Calculated properties

| compound | space group | case | theory | lattice constant a [Å] | cell length b [Å] | unit-cell edge length c [Å] | average distance from the dopant atom to the nearest neighboring atom [Å] | volume change per atom [%] |
|---|---|---|---|---|---|---|---|---|
| ZrS3 | P21/m | N substituting for S (site 3 of 3), under +2% of biaxial strain in the (001) plane, 1 in 24 | rVV10 | 5.290 | 3.746 | 8.889 | 1.695 | -0.570 |